DFT results

We ran DFT-r2SCAN on VNi4Ga in C2/m and found that its plasma frequency is 3.33 eV, its Fermi velocity v$_{F}$ (rms) is 2.74 ×10⁵ m/s, its ρ$_{0λ}$ product is 14.4 ×10⁻¹⁶ Ω m², its minimum plasma frequency is 2.52 eV, its highest plasma frequency ω$_{p}$ in any direction is 3.93 eV and its ρ$_{0λ}$ along the best axis is 9.76 ×10⁻¹⁶ Ω m².

When Sr (strontium) in P6$_{3}$/mmc, no. 194 is calculated with DFT-r2SCAN, the plasma frequency is 2.03 eV, the Fermi velocity v$_{F}$ (rms) is 2.63 ×10⁵ m/s, the ρ$_{0λ}$ product is 41.4 ×10⁻¹⁶ Ω m², the minimum plasma frequency is 1.86 eV, the highest plasma frequency ω$_{p}$ in any direction is 2.34 eV and the ρ$_{0λ}$ along the best axis is 37.0 ×10⁻¹⁶ Ω m².